First-principles data

Within r2SCAN+rVV10, P4/mmm TiAl (110) on a Cmcm Sr$_2$Ta$_2$O$_7$ (010) substrate is found to have a shortest distance across of 1.97 Å and an interface dipole of 1.02 eV.
I4/mmm TiAl$_3$ (101) on a F$\bar{4}$3m NbFeSb (110) substrate, fit 2 was studied in r2SCAN+rVV10 (remark: this method failed a lab check: work of separation), where its work of separation equals 3.12 J/m².
Pm-3n Mo3Ga(100) on I-42m Zr3GeO8(001) was studied in r2SCAN+rVV10 (remark: this method failed a lab check: work of separation), where its work of separation equals 1.95 J/m².
P-3m1 CaZn2P2(0001) on Fd-3m Ge(111) was studied in r2SCAN+rVV10, where its work of separation equals 1.36 J/m², its shortest distance across equals 2.48 Å and its interface dipole equals -0.258 eV.
Within r2SCAN+rVV10 with HSE06 band edges, P6/mmm NdGa2(10-11) on Fddd Ag2SeO4(011) (remark: this method failed a lab check: a barrier's change between two metals on one substrate; 4f levels left out) is found to have an electron barrier of -0.0474 eV and a hole barrier of 2.08 eV.
Within r2SCAN+rVV10, Pnma Sr$_2$Si (100) on a P4$_2$/mnm MgTa$_2$O$_6$ (101) substrate is found to have a work of separation of 1.03 J/m², a shortest distance across of 2.38 Å and an interface dipole of -1.49 eV.
The (116) face of PrPd₂Si₂ (I4/mmm) was studied in DFT-r2SCAN, where its surface energy equals 1.4 J/m².
Within r2SCAN+rVV10, the TiNbSe$_4$ homobilayer is found to have a normal stiffness of 68.3 GPa/nm, a shear stiffness of 23.7 GPa/nm and a gap between the layers' outermost nuclei of 3.00 Å.
monolayer InSe on Tl(0001) was studied in r2SCAN+rVV10 with HSE06 band edges (remark: this method failed a lab check: a barrier's change between two contacts, against spectra), where its electron barrier equals 0.0568 eV and its hole barrier equals 2.36 eV.
Within r2SCAN+rVV10 with HSE06 band edges, a CaFI/GeSe van der Waals heterostructure is found to have an electron barrier from the lower sheet into the upper of 1.36 eV.
The (112) surface of ThCuAs2 (P4/nmm) was studied in DFT-r2SCAN, where its surface energy equals 0.9 J/m².
Within r2SCAN+rVV10, Fm$\bar{3}$m Au (100) on a C2/c V$_2$Se$_9$ (110) substrate (remark: this method failed a lab check: work of separation) is found to have a work of separation of 0.825 J/m².